First-principles data

1. Mg₂BeCd₂Te₅(112̄0) (R3m), 6.8 Å thick: r2SCAN+rVV10 calculated E_g 2.2 eV
2. CoNi₂Si₆ (Immm): GGA-PBEsol average DOS within approximately ±0.2 eV of the Fermi level 0.146 states/eV per atom
3. HfTiN(100) (Cmmm), 6.9 Å thick: GGA-PBEsol mean distance to the closest neighbouring atom 2.097 Å, vertical distance between the film's topmost and bottommost nuclei 5.975 Å, shortest interatomic distance 1.987 Å
4. Ga4Se3S (P3m1), neutral Se vacancy (site 3 of 3), 32-atom cell, from the pure elements: LDA (remark: doubtful: it includes the strain energy of another functional's geometry) formation energy E_f 3.0 eV
5. NiFe(110) (P4/mmm), 5.1 Å thick: GGA-PBEsol average DOS within approximately ±0.2 eV of the Fermi level 1.261 states/eV per atom, spin polarisation near the Fermi level -65.65 %, largest single-site spin moment (m_max) 2.920 Bohr magnetons
6. NbC (niobium carbide), thin (001)-oriented layer, approximately 9 Å thick, with Hf on the outermost Nb sites: GGA-PBEsol mean distance to the closest neighbouring atom 2.204 Å, out-of-plane distance between the outermost atoms 6.806 Å, minimum distance d_min from a substitution site to any atom in the rest of the slab 2.187 Å
7. Sb₂STe₂ (R3m): PBE+D3(BJ) unit-cell edge length a 4.144 Å, c lattice constant 28.68 Å
8. face-centered cubic ruthenium(001), 9.4 Å thick: GGA-PBEsol average DOS within approximately ±0.2 eV of the Fermi level 1.498 states/eV per atom